Calculated properties

- monoclinic HfO2 [P21/c], interstitial N, net spin 0 μB at charge -1 and 1 μB at charge -2: HSE06 (remark: one charge is never the lowest (negative U); the carrier changes its orbital on the way; one vibration describes it poorly; the host also self-traps holes; such barriers missed their lab check, and real ones can be far lower) Eb,p (classical, CC diagram, q = -2 before capture) 0.58 eV
- InGaZnO4 [P2/m], Se-on-O substitution, cation-ordered model, O sublattice site surrounded by 1 Ga + 3 In at 2.15 Å on average, spin moment 1 μB at charge +1 and 0 μB at charge 0, higher-energy local minimum at charge +1: HSE06 (remark: one charge is never the lowest (negative U); the carrier changes its orbital on the way; such barriers missed their lab check, and real ones can be far lower) classical barrier to electron trapping by the defect in charge state +1, from configuration-coordinate curves 0.30 eV, Marcus barrier for conduction-band electron capture by the +1 charge state 0.54 eV, Marcus barrier for valence-band hole capture by the 0 charge state 0.00 eV
- beta-Si3N4, Fe interstitial, total magnetic moment 3 μB for q = -1 and 2 μB for q = -2, metastable configuration at q = -1: HSE06 (remark: the carrier changes its orbital on the way; from an extrapolated curve; such barriers missed their lab check, and real ones can be far lower) classical barrier to electron trapping by the defect in charge state -1, from configuration-coordinate curves 0.01 eV
- CuAu-I ordered InGaAs2, Ga vacancy defect, M_tot = 0 μ_B at q = -1, M_tot = 1 μ_B at q = -2: DD-r2SCAN (remark: the spin is unsure; may be a broken-symmetry spin state; the carrier changes its orbital on the way; from an extrapolated curve; such barriers missed their lab check, and real ones can be far lower) classical barrier to electron trapping by the defect in charge state -1, from configuration-coordinate curves 0.00 eV, Eb,p (classical, CC diagram, q = -2 before capture) 0.04 eV